Simulation summary

[PBE+D3(BJ)] WSeTe in P3m1, at 2 GPa: unit-cell edge length a = 3.340 Å, length of lattice vector c = 6.589 Å, density = 10.19 g cm⁻³, mean NN distance = 2.601 Å
[DFT-LDA] InScAl2O6 in Cm: conduction-band effective mass = 0.38 m_e